formula	symmetry	method	result
Zn12Sn12As6P17N	P1	r2SCANh	net magnetization 0.00 μB/atom
Ni3In3Ga4	Im-3m	r²SCAN	calculated density 8.01 g/cm^3; signed distance to the hull of all other phases (positive above) 78 meV atom⁻¹; cohesive energy E_c 3.47 eV atom⁻¹; N(E_F) 0.24 per eV per atom